DFT results

Sc3Ti2Si3 (P63/mcm, #193), (10-10)-oriented surface | DFT (r2SCAN) (remark: on the Sc side of (10−10), C next to Sc, H to Sc and Ti) | Ea(CH4(g) dissociative adsorption, r2SCAN): 0.41 eV | dissociation barrier of adsorbed CH4 (r2SCAN): 0.63 eV | DFT-r2SCAN transition-state energy for bond cleavage in CH4: 0.41 eV
Nd8O9Se3 (C2/m, #12), (001)-oriented surface | DFT (r2SCAN) (remark: on (001), C next to Nd, H to O) | Ea(CH4(g) dissociative adsorption, r2SCAN): 1.41 eV | dissociation barrier of adsorbed CH4 (r2SCAN): 1.56 eV | DFT-r2SCAN transition-state energy for bond cleavage in CH4: 1.41 eV | dissociative chemisorption energy of CH4 with fragments on neighbouring sites at the r²SCAN level: 1.32 eV